crystal; symmetry; system; functional; remark; result
Si(111) whose top-layer Si atoms each carry one H; -; "etch step (*Si)SiF3 + F(g) → *Si• + SiF4(g) (F• breaking the last Si-Si back bond; once the site has reacted with 2 HF), 1.15 nm² cell"; RPBE//r2SCAN+rVV10; not checked against measurements; reaction energy (from the separated reactants to the separated products) -5.02 eV
CF3⁺ + GeH3 + 2e⁻ fragmentation channel of gas-phase GeH3(CF3) under electron impact; -; -; PBE0-D3(BJ)//ωB97X-D3(BJ); not checked against measurements; thermochemical threshold energy at 0 K 12.19 eV
Hf0.5Zr0.5O2 (polar orthorhombic Pca2₁) doped with Sr on 3.12% of the cation sublattice and charge-balanced by vacancies on 1.56% of O sites; -; (001) film at -3% biaxial strain, one quasi-random Zr16Hf15SrO63 cell; HSE06 on r2SCAN+rVV10 geometries; not checked against measurements; calculated band gap (counting any defect levels) 5.33 eV
m-HfO2 (011) slab in vacuum (P21/c, 8 cation layers); -; at -1.5% biaxial strain, bare; r2SCAN+rVV10; "the same calculation in HSE06 missed its lab check; the k-mesh can miss a band edge"; ionisation energy (from the bulk band edge, mean of both faces) 7.25 eV
am-Ga2O3; -; "Ga atom (neighbours O at 1.90, 1.94, 1.95, 1.97, 1.99 and 2.21 Å; nearest metal Ga at 2.94 Å; 4.88 Å from the defect) at an O vacancy (charge +1; the missing O was bonded to 3 Ga; nearest metals Ga at 1.9 Å, Ga at 2.0 Å, Ga at 2.2 Å, Ga at 3.1 Å and Ga at 3.3 Å)"; LAK on r2SCAN geometries; "a learned potential made the glass; this form is never the stable one in HSE06"; "net s spin on the atom (in its PAW sphere) 0.003 electrons; net p spin on the atom (in its PAW sphere) 0.002 electrons; net d spin on the atom (in its PAW sphere) 0.001 electrons"
amorphous Ga-Zn oxide (Ga:Zn = 1:1); -; "O atom (bonded to 2 Ga and 1 Zn; 2.66 Å from the defect) at an O vacancy holding two H (charge +2; as one H on metal and a hydroxyl; the missing O was bonded to 2 Ga and 2 Zn; nearest metals Ga at 1.8 Å, Zn at 2.6 Å, Zn at 2.9 Å, Ga at 3.0 Å and Zn at 3.1 Å)"; HSE06 on r2SCAN geometries; "such values missed their lab check; a learned potential made the glass"; quadrupole coupling C_Q of ¹⁷O 6.35 MHz
B-substituted NiAl(110) (one Al replaced in the terminating Al/Ni plane); -; -; RPBE on rescaled rev-vdW-DF2 geometries; the same calculation in rev-vdW-DF2 missed its lab check on pure metals; "substitution energy (B taken from gaseous BH3 minus 3/2 H2, Al returned to solid Al) 1.27 eV; segregation energy (from the like site 4.2 Å deep, negative if this site is favored) -0.04 eV"
gaseous TaO(NH2); -; name: amidooxotantalum; ωB97M-V without VV10//ωB97X-D3(BJ); "not checked against measurements; spin-contaminated"; mean static electronic polarizability 11.8 Å³
Al2O3(s); R-3c; etch reaction 1/2 Al2O3(s) + 3 CH3COOH(g) → Al(CH3COO)3(g) + 1.5 H2O(g); HSE06-D3(BJ)//r2SCAN+rVV10; only r2SCAN+rVV10 has a lab check's verdict; overall reaction energy per atom removed 0.71 eV
InP; F-43m; in shear on (001) along [100], other stresses relaxed; DFT (r2SCAN); -; "strain normal to the plane (at 21% shear strain) 3.9 %; strain normal to the plane (at 24.5% shear strain) 5.1 %; strain normal to the plane (at 28% shear strain) 6.4 %; strain normal to the plane (at 29.8% shear strain) 7.9 %"
bare Mo(110) surface; -; bis(ethylbenzene)molybdenum adsorbed, 1.12 nm² cell; transition-state theory on rev-vdW-DF2//r2SCAN+rVV10; "this method missed its lab check on desorption; a structure isn't fully relaxed; crowded by its periodic images; the adsorbed molecule has a nearly broken bond"; "Arrhenius activation energy of molecular desorption (250 °C) 3.74 eV; log10 of the rate constant of molecular desorption in s⁻¹ (150 °C) -24.6; log10 of the rate constant of molecular desorption in s⁻¹ (250 °C) -16.1; log10 of the rate constant of molecular desorption in s⁻¹ (350 °C) -10.3; log10 of the rate constant of molecular desorption in s⁻¹ (450 °C) -6.2"
m-zirconium oxide; -; V_O, charge +1, spin 1/2, on the O site with 3 Zr at a mean 2.09 Å, about C1 symmetry, nucleus: Zr with 6 O at 2.04 to 2.26 Å, with the most spin; hybrid DFT (HSE06); "hardly checked against measurements for such a metal; much of the isotropic part may be the PAW potential's error; the isotropic part is numerically unsure by about 3 MHz; the orbital term is left out, and may be large; the isotropic part lacks core polarization"; "principal ⁹¹Zr hyperfine value (smallest in size) -57.0 MHz; principal ⁹¹Zr hyperfine value (middle in size) -64.5 MHz; principal ⁹¹Zr hyperfine value (largest in size) -101 MHz"
4H-SiC; P63mc; F on C's site next to a vacancy of Si, 4H polytype, charge -2, spin 1/2, on the hexagonal site of Si and the quasi-cubic site of C, about C1 symmetry, nucleus: Si with 4 C at 1.84 to 1.89 Å, 1.84 Å from the atom with the most spin; r2SCAN on HSE06 geometries; -; net spin on the atom (in its Voronoi cell) 0.005 electrons
model structure 4 for the SiO2-on-Si(001) system; -; "Si atom (bonded to 3 Si at 2.33 to 2.36 Å; 0.0 Å from the defect's centre; 1.1 Å into the Si from the interface) at a Si dangling bond (backed by three Si, a centre of the Pb family) (charge -1; 1.1 Å into the Si from the interface) in a stack"; PBEsol ΔSCF on HSE06 geometries; "atoms' shifts narrowly missed their lab check; one small model of the interface; the frozen core made Si's shifts 12% too large in test molecules"; "core-level Si 2p binding-energy shift (relative to the mean line inside the Si without the defect) -1.36 eV; initial-state part of the Si 2p shift (relative to the mean line inside the Si without the defect) -1.38 eV; final-state (screening) part of the Si 2p shift (relative to the mean line inside the Si without the defect) 0.02 eV"
the reaction CHCC* → CH* + C2* on Si-terminated CoSi2(111) precovered with 16.1 Si per nm²; -; 1.12 nm² cell; rev-vdW-DF2; "the barrier may be too high, as the path starts above the reactants' lowest state; the surface itself rearranges"; "C-C distance in the transition state (breaking bond) 1.99 Å; magnitude of the transition state's imaginary frequency (rigid slab) 382 cm-1; net Bader charge on the adsorbate in the transition state -4.03 e; zero-point correction to the forward barrier -0.07 eV"
pentatitanium trisilicide; P6_3/mcm; antisite–interstitial pair (Ti_Si + Si_i), lowest such form found; DFT (r2SCAN); -; relaxation volume (144-site supercell) 17.6 Å³